Calculated properties

* pentacopper silicide in P6̄2m, no. 189: DFT (PBEsol) lowest optical phonon at the zone centre (negative if imaginary) 125.0 cm⁻¹, resistivity from phonons at 300 K (in the basal plane) 7.902 μΩ cm, resistivity from phonons at 300 K (along c) 4.881 μΩ cm, electron-phonon coupling constant λ 0.306, electrons' mean free path at 300 K 13.41 nm
* KNa3TiS4 in P-43m: PET-MAD-S 1.6+D3(BJ) (machine-learned potential) shear modulus (Hill average) 4.33 GPa, Young's modulus (Hill average) 12.00 GPa, elastic constant C11 34.39 GPa, elastic constant C12 9.55 GPa, elastic constant C44 1.73 GPa, Poisson's ratio (Hill average) 0.388
* magnesium metastannate in P2₁/m, no. 11: MACE-MPA-0 (machine-learned potential) energy of formation -2.21 eV per atom
* Cs₂KRbS₂ in P4̄m2, no. 115: DFT (PBEsol) volume 39.5 Å³ per atom
* CaScPt₂Ga₂ in P3̄m1, no. 164, on the lattice of SrScPt2Ga2: DFT (PBEsol) resistivity from phonons at 300 K (in the basal plane) 21.03 μΩ cm, resistivity from phonons at 300 K (along c) 53.41 μΩ cm, electron-phonon coupling constant λ 0.557, electrons' mean free path at 300 K 4.809 nm
* Ti3C2P in P63/mmc: PET-MAD-S 1.6 (machine-learned potential) lowest optical phonon at the zone centre (negative if imaginary) 119.0 cm⁻¹
* Cr₂PdNi₃P₃ in Amm2, no. 38: hybrid DFT (HSE06) energy of formation -0.60 eV per atom
* InNbO4 in P2/c: DFT (r2SCAN) shear modulus (Hill average) 68.48 GPa, Young's modulus (Hill average) 182.6 GPa, Poisson's ratio (Hill average) 0.333, longitudinal speed of sound in a polycrystal 6.641 km/s, transverse speed of sound in a polycrystal 3.323 km/s, elastic Debye temperature 483.1 K
* ordered Sc₀.₅In₀.₅N in I4₁/amd, no. 141, at 7.5 GPa: DFT (r2SCAN) lattice constant a 4.549 Å, lattice constant c 9.038 Å, density 6.670 g/cm³, mean distance to the nearest neighbour 2.224 Å, shortest distance from In to its first shell of neighbours 2.275 Å, longest distance from In to its first shell of neighbours 2.312 Å
* Ta2V3Mn in R-3m: DFT (PBEsol) lowest optical phonon at the zone centre (negative if imaginary) 160.6 cm⁻¹
* Ca₂Ge₂PAs₃ in C2, no. 5: DFT (PBEsol) (remark: without LO-TO splitting) top optical phonon 379 cm⁻¹
* TiRuIrIn in F4̄3m, no. 216: hybrid DFT (HSE06) (remark: doubtful) calculated smallest direct gap 0.325 eV
* Au2CrO2 in P-3m1: WC spin polarisation near the Fermi level 86.78 %, largest spin moment on one atom 2.365 μB
* Ir₇Sn in Fm3̄m, no. 225: DFT (r2SCAN) density of states within about 0.2 eV of the Fermi level 0.729 states/eV per atom
* Zr₂TiSn in P4/mmm, no. 123: SevenNet-l3i5 (machine-learned potential) energy of formation -0.33 eV per atom
* CsSiO₆I in P312, no. 149: DFT (PBEsol) bulk modulus 65 GPa